ScGaCO in R3m was studied in DD-RSH-CAM, where its calculated fundamental gap at the DD-RSH-CAM level equals 2.08 eV.